Computed values

## ordered Ga0.125Al0.875N (Cm, monoclinic), Mn_Ga, ordered phase of the alloy
HSE06 results
r_min(Mn–N), charge state q = +2: 1.79 Å
Mn displacement from the ideal lattice site, charge state +2: 0.02 Å
r_min(Mn–N), charge state q = +1: 1.87 Å
Mn displacement from the ideal lattice site, charge state +1: 0.04 Å
r_min(Mn–N), charge state q = 0: 1.91 Å
Mn displacement from the ideal lattice site, charge state 0: 0.02 Å